According to GGA-PBE, the (010) surface of Nb2AsP (space group Imm2) (5.1 Å film) has a density of states within about 0.2 eV of the Fermi level of 0.909 states/eV per atom.
At the revPBE level, HfZrTiN3 (space group Imm2) shows a density of states within about 0.2 eV of the Fermi level of 0.372 states/eV per atom.
According to GGA-PBE, the L12 TiCo3(111) surface (8.2 Å film) has a density of states within about 0.2 eV of the Fermi level of 1.030 states/eV per atom, a spin polarisation near the Fermi level of -52.09 % and a largest spin moment on one atom of 1.301 μB.
At the GGA-PBEsol level, the CuPt-ordered InGaSb2(11-20) surface (6.7 Å film) (remark: doubtful) shows a density of states within about 0.2 eV of the Fermi level of 0.073 states/eV per atom.
At the rev-vdW-DF2 level, HfSTe (space group P3m1) shows a density of states within about 0.2 eV of the Fermi level of 0.165 states/eV per atom.
At the DFT-LDA level, a two-dimensional crystal of TaHfSe4 (space group P2/m) (1 layer) shows a density of states within about 0.2 eV of the Fermi level of 0.372 states/eV per atom.
At the GGA-PBEsol level, the Al2InGaTe3Se(010) surface (space group Immm) (11.7 Å film) shows a density of states within about 0.2 eV of the Fermi level of 0.423 states/eV per atom.
According to revPBE, the (001) surface of Li (space group Fm-3m) (10.8 Å film) has a density of states within about 0.2 eV of the Fermi level of 0.501 states/eV per atom.